DFT results

Q: What does r²SCAN shifted to the HSE06 gap give for zirconium dioxide (ZrO₂) (Pnma)?
A: The refractive index at long wavelengths is 2.14, the electronic permittivity is 4.60, the refractive index at 589 nm is 2.19, the birefringence at long wavelengths is 0.073, the birefringence at 589 nm is 0.078 and the Abbe number is 40.
Experiment gives ZrO2 (baddeleyite, P21/c) a size of the birefringence of 0.07 (single crystal, at 589 nm). Experiment gives ZrO2 (phase not stated) a refractive index of 2.13 and an electronic permittivity of 4.8 (from refractive index squared).

Q: What does r²SCAN+rVV10 shifted to the HSE06 gap give for Na₃TeCl₇ (Cm)?
A: The refractive index at long wavelengths is 1.89, the electronic permittivity is 3.55, the refractive index at 589 nm is 1.97, the birefringence at long wavelengths is 0.056, the birefringence at 589 nm is 0.066 and the Abbe number is 13.

Task: estimate the r²SCAN+rVV10 shifted to the HSE06 gap result for K₄(CO₃)₂·3H₂O (C2/c).
Answer: refractive index at long wavelengths 1.52, electronic permittivity 2.32, refractive index at 589 nm 1.53, birefringence at long wavelengths 0.032, birefringence at 589 nm 0.034 and Abbe number 74
In experiments on it, the refractive index is 1.482 (monoclinic, at 589 nm, middle principal value).

Task: estimate the r²SCAN shifted to the HSE06 gap result for kononovite (NaMgSO₄F).
Answer: refractive index at long wavelengths 1.53, electronic permittivity 2.34, refractive index at 589 nm 1.54, birefringence at long wavelengths 0.008, birefringence at 589 nm 0.008 and Abbe number 92

Task: estimate the r²SCAN shifted to the HSE06 gap result for ZrY₂CaO₆ (R3).
Answer: refractive index at long wavelengths 1.92, electronic permittivity 3.67, refractive index at 589 nm 1.95, birefringence at long wavelengths 0.044, birefringence at 589 nm 0.047 and Abbe number 43

Task: estimate the r²SCAN+U shifted to the HSE06 gap result for CaWF6 (R-3).
Answer: refractive index at long wavelengths 1.49, electronic permittivity 2.23, refractive index at 589 nm 1.52, birefringence at long wavelengths 0.009, birefringence at 589 nm 0.026 and onset of direct absorption at 1 per μm 2.21 eV

Task: estimate the r²SCAN shifted to the HSE06 gap result for YScAs₂O₈ (I-4m2).
Answer: refractive index at long wavelengths 1.84, electronic permittivity 3.39, refractive index at 589 nm 1.86, birefringence at long wavelengths 0.109, birefringence at 589 nm 0.114 and Abbe number 49

Q: What does r²SCAN+rVV10 shifted to the HSE06 gap give for InMgRbAs₂ (C2/m)?
A: The refractive index at long wavelengths is 2.76, the electronic permittivity is 7.64, the refractive index at 589 nm is 3.11, the birefringence at long wavelengths is 0.273, the birefringence at 589 nm is 0.361 and the onset of direct absorption at 1 per μm is 1.36 eV.